According to r2SCAN+rVV10, a T-phase (P42/nmc) HfO2 (100) film with 8 layers of metal ions and vacuum on both sides (reference cell for hkl: 3.6 × 3.6 × 5.2 Å, adsorbate loading per face: 3 HCl per 37 Å²) (remark: not checked against measurements) has an in-plane surface stress τ in the direction of the 5.16 Å cell vector (positive in tension) of -2.13 N/m, a surface stress τ transverse to the 5.16 Å unit-cell edge (τ > 0 tensile) of 0.99 N/m and a magnitude of the surface stress f_xy (x along the 5.16 Å cell edge) of 0.08 N/m.